HSE06 ΔSCF predicts that a Ga atom (bonded to 5 O at 1.84 to 2.07 Å; 2.3 Å from the defect's centre; 6.9 Å into the β-Ga2O3 from the other interface) at an O vacancy (charge +2; 6.0 Å into the β-Ga2O3 from the interface) in a stack of a-Al₂O₃/β-Ga₂O₃(2̄01) (remark: atoms' shifts narrowly missed their lab check; one small model of the interface; the glass has partly ordered) has a total Ga 2p core-level shift referenced to the mean line of defect-free β-Ga₂O₃ of 0.86 eV. HSE06 gives an added O atom (bonded to 2 Si at 1.59 to 1.78 Å with an angle of 134°; 0.5 Å into the amorphous Si4O5N2 from the interface) at a Si dangling bond (backed by three Si, a model of the Pb1 centre) with added O (charge -1; 0.2 Å into the Si from the interface) in a stack of Si₄O₅N₂-on-silicon system with (001) substrate orientation (remark: one small model of the interface) a ground-state O partial charge from intrinsic atomic orbitals of -0.91 e. r2SCAN on r2SCAN+rVV10 geometries predicts that the adsorbed product of the step Si2Cl6 → SiCl3* + SiCl3* (SiCl3 = trichlorosilyl) on adsorbate-free Ge(100) with buckled Ge-Ge dimers in a p(2×2) arrangement (coverage 0.78 per nm²) (remark: the product may have lower forms) has a change in vacuum level on adsorption (after minus before) of 0.33 eV. LAK on r2SCAN geometries gives Zn₂SnO₄ (P₄₁₂₂) with 6.25% of the Zn sites occupied by Ce (1.5×10²¹ cm⁻³) (periodic array of neutral dopants, site beside 4 O, at the undoped r2SCAN lattice, site symmetry 2, no spin-orbit coupling) (remark: not checked against measurements) a Ce character at the bottom of the conduction band of 1.2 % and a spin splitting at the bottom of the conduction band (E_minority − E_majority) of 0.012 eV. r²SCAN predicts that an O atom (bonded to 2 In and 1 Zn; 2.92 Å from the defect) at an O vacancy holding one H (charge +1; as H on metal; the missing O was bonded to 2 In and 2 Zn; nearest metals Zn at 1.9 Å, In at 2.1 Å, In at 2.2 Å, Zn at 2.3 Å and Zn at 3.0 Å) in indium zinc oxide (amorphous, 1 In per 1 Zn) (remark: such values missed their lab check; a learned potential made the glass) has a C_Q(¹⁷O) of 4.06 MHz and an asymmetry parameter of the nuclear quadrupole interaction of 0.14. PBEsol on r2SCAN geometries predicts that lanthanum on the iridium site in iridium monosilicide (IrSi) (Pnma) (remark: not checked against measurements) has a solution energy of La relative to bulk La and bulk Ir of 3.08 eV. r²SCAN predicts that a complex of tungsten on the hafnium site and the oxygen vacancy in monoclinic hafnium oxide (on the O site with 4 Hf neighbours at a mean 2.20 Å, net spin 2 μB at charge 0 and 3 μB at charge -1, in a metastable form at charge -1) (remark: such energies were too low in their lab check) has an E_opt (vertical), electron photoionization to the conduction band from charge -1 of 0.97 eV. r2SCAN+rVV10 gives the etch step (*Si)3CF + F(g) → (*Si)2CF2 + *Si• (F• breaking the C-Si back bond, from the C side) on fully F-passivated 4H-SiC(0001̄) surface, with one F bonded to every outermost C atom (0.98 nm² cell) (remark: not checked against measurements; a ligand bridges two atoms, which the equation doesn't show; on the hexagonally stacked one of this polytype's two terraces) a reaction energy from the separated reactants to the product of -0.30 eV. RPBE on r2SCAN geometries predicts that an extra Nb atom in amorphous MoN (relaxed from the largest voids, mean over sites) (remark: not checked against measurements; a learned potential made the glass) has a formation energy in the Nb-rich limit (bulk Nb reference) of -0.47 eV. harmonic transition-state theory on rev-vdW-DF2 predicts that the SiCH₃(a) → CH₃(a) + Si(a) step on the Ti₅Si₃(0001) slab with a terminating layer of Si and Ti atoms (remark: this method missed its lab check on barriers; the program warned about an electronic state; the barrier may be too low, as DFT didn't follow the whole path) has a log10 of the rate constant of the forward reaction in s⁻¹ at 200 °C of 2.1, a log10 of the rate constant of the forward reaction in s⁻¹ at 300 °C of 4.1, a log10 of the rate constant of the forward reaction in s⁻¹ at 400 °C of 5.5 and a log10 kb (s⁻¹ per site, unit coverages) at 300 °C of -0.6. r2SCAN+rVV10 predicts that the 4-cation-layer rutile (P42/mnm) GeO₂(110) slab in vacuum (2×1 cell, with 2 NH3 taken up on each face per 36 Å² cell) (remark: not checked against measurements; sensitive to the arrangement of H; the k-mesh can miss a band edge) has an ionisation energy (mean of both faces) of 6.02 eV, an EA (average of both surfaces) of 2.93 eV and a calculated VBM–CBM gap (counting any surface states) of 3.08 eV. PBEsol on HSE06 geometries predicts that a complex of aluminum on the silicon site and hydrogen in an interstitial position in zircon-type hafnium silicate (charge +1, spin 1/2, about C1 symmetry, nucleus: O with 1 Si at 1.63 Å and 2 Hf at 2.11 to 2.31 Å, 2.83 Å from the atom with the most spin) has a Fermi contact hyperfine coupling a_iso of ¹⁷O of -2.03 MHz, an axial component of the ¹⁷O hyperfine tensor, (A∥ − A_iso)/2 of -5.62 MHz and a net spin within the atom's Voronoi cell of 0.035 electrons.